Computed values

(2×1) Si(100) with H on every dimer atom, one each, etch step (*Si)2(*SiH)SiH + HBr(g) → (*Si)2(*SiH)SiBr + H2(g) (HBr replacing H), in-plane supercell area: 1.18 nm2
functional: transition-state theory on r2SCAN+rVV10
remark: this method missed its lab check on barriers
log10 of the rate of crossing the barrier in s⁻¹ (from the gas at 1 Torr, per free site, 25 °C): -13.2
log10 of the rate of crossing the barrier in s⁻¹ (from the gas at 1 Torr, per free site, 250 °C): -6.2
log10 of the rate of crossing the barrier in s⁻¹ (from the gas at 1 Torr, per free site, 600 °C): -2.4
log10 of the rate constant of crossing the barrier in s⁻¹ (from the adsorbed state, 25 °C): -6.2
log10 of the rate constant of crossing the barrier in s⁻¹ (from the adsorbed state, 250 °C): 1.7

reactant complex (RC) for HfCl4 + Si(NH2)3 → HfCl3 + SiCl(NH2)3 in the gas phase, doublet; second reactant: a molecular model of a K centre, which is a threefold Si with an unpaired electron; surface modeled: silicon nitride
functional: ωB97X-D3(BJ)
Hf-Cl distance (bond that the reaction breaks): 2.43 Å
Hf-Cl Mayer bond order (bond that the reaction breaks): 0.91
Si-Cl distance (bond that the reaction forms): 3.35 Å
Si-Cl Mayer bond order (bond that the reaction forms): 0.03

amorphous In-Ga-Zn oxide (In:Ga:Zn = 3:1:2), Ga atom (bonded to 5 O; to 4 O without the defect; 3.42 Å from the defect) at an O vacancy (charge 0; the missing O was bonded to 2 In, 1 Ga and 1 Zn; nearest metals In at 1.5 Å, In at 1.7 Å, Ga at 2.3 Å, Zn at 2.9 Å and Ga at 3.4 Å)
functional: DFT (r2SCAN)
remark: not checked against measurements; a learned potential made the glass; includes a lasting rearrangement of the glass; with the core hole its sign may differ
initial-state Ga 1s binding-energy shift (relative to its element's mean in the defect-free film): 0.06 eV
initial-state Ga 1s binding-energy shift (relative to the same atom without the defect): -0.30 eV

gaseous TiH2F⁺, triplet, rearranged, cation of: fluorodihydridotitanium
functional: ωB97X-D3(BJ)
Hirshfeld charge on the Ti atom: 1.03 e
Hirshfeld charge on each H atom: 0.10 e
Hirshfeld charge on the F atom: -0.22 e
Hirshfeld spin population on the Ti atom: 1.92
Hirshfeld spin population on each H atom: 0.03
Hirshfeld spin population on the F atom: 0.02

Zn(C2H5)2F adsorbed on the W(110) surface
functional: rev-vdW-DF2
remark: this method missed its lab check; an adsorbate has partly split; some starts fell apart, so it may be short-lived
formation energy (against Zn(s), CH4(g), HF(g) and H2(g)): 0.94 eV

O interstitial in amorphous Ga-Zn-O (Ga:Zn = 2:1), peroxide configuration when the defect charge is 0, one O coordinated by two Ga (1.94, 1.96 Å), the other by Ga (1.89 Å) and Zn (2.33 Å)
functional: HSE06 (relaxed in HSE06)
remark: a learned potential made the glass; not checked against measurements, and a related check on crystals missed; the RPA puts such levels lower in energy; one site in one model
transition level below conduction band (0/-2): 1.71 eV

gas-phase dissociative electron attachment e⁻ + Zn(CH2SiMe3)Cl → Zn(CH2SiMe3)⁻ + Cl
functional: ωB97M-V//ωB97X-D3(BJ)
remark: not checked against measurements
thermochemical threshold energy at 0 K: 3.59 eV

a-Si2N2O (1.7 NH2 nm⁻², 3.4 OH nm⁻², 3.4 NH nm⁻²), etch step (*O)SiF3 + HF(g) → *OH + SiF4(g) (HF breaking the last Si-O back bond; once the site has reacted with 2 HF; the site also has a dative bond to *NH2), at the Si that starts bonded to F at 1.64, F at 1.64, F at 1.67, N at 1.75 and O at 1.77 Å, whose 1.77 Å bond breaks, 1.18 nm² cell
functional: r2SCAN+rVV10
remark: not checked against measurements; its edge-sharing tetrahedra may be unusually reactive; one patch of a glass that a learned potential made; one site of one small amorphous model; other bonds change too; the reference surface relaxed to a lower form; the surface is metastable, as it has a lower form
reaction energy (from the separated reactants to the separated products): -0.30 eV
reaction energy (from the separated reactants to the adsorbed products, before desorption): -0.62 eV
desorption energy of the gaseous product: 0.33 eV